At the PBEsol level, Ba₅Mg (Cmmm, #65) shows a bulk modulus of 11 GPa. According to PET-OMAD-S (machine-learned potential), Ca₃MgZn₃ (Imm2, #44) has a bulk modulus of 32 GPa. At the MACE-MPA-0 (machine-learned potential) level, KNaSe (P4/nmm, #129) shows a bulk modulus of 20 GPa. At the PBEsol level, Pt₂Pb₅ (R3̄m, #166) shows a bulk modulus of 70 GPa. According to PET-MAD-S 1.6 (machine-learned potential), Al₃Ga₃P₂As₄ (P3m1, #156) has a bulk modulus of 71 GPa. At the r²SCAN level, InAsO₄ (P2₁/c, #14) shows a bulk modulus of 197 GPa. According to r²SCAN, CoAl₅ (P4/mmm, #123) has a bulk modulus of 113 GPa. According to PBEsol, VNi₇ (P6̄m2, #187) has a bulk modulus of 238 GPa. At the r2SCAN+D3(BJ) level, C₅H₈BrIN₂OTe (P1̄, #2) shows a bulk modulus of 13 GPa. At the PBEsol level, NbTaInC (P-3m1) (on the lattice of NbVInC) shows a bulk modulus of 255 GPa. At the MACE-MPA-0 (machine-learned potential) level, LuZn₂SbO₆ (R3, #146) shows a bulk modulus of 60 GPa. At the EAM (force field) level, Ag₂Cu₄Pt (Imm2, #44) shows a bulk modulus of 114 GPa. According to PBEsol, Ta3MoC4 (I4/mmm) has a bulk modulus of 347 GPa. According to PBEsol, LaB6 (Pm-3m) has a bulk modulus of 181 GPa. As measured, it has a bulk modulus of 173 GPa (CaB6 type). According to AM05, SbTlF₆ (R3̄, #148) has a bulk modulus of 8 GPa. At the PBEsol level, TiCo4Cu (F-43m) (on the lattice of TiCo4Pt) (remark: doubtful) shows a bulk modulus of 159 GPa.